Computed values

Task: estimate the r2SCAN meta-GGA result for Cr at the bcc Mo Σ9 (114)[1-10] symmetric tilt GB (substituting for Mo 3.4 Å from the boundary plane, one solute atom per 0.84 nm²) (remark: this method missed its lab check).
Answer: E_seg vs. substitutional solute in bulk Mo (E_seg < 0: segregation favored) -0.05 eV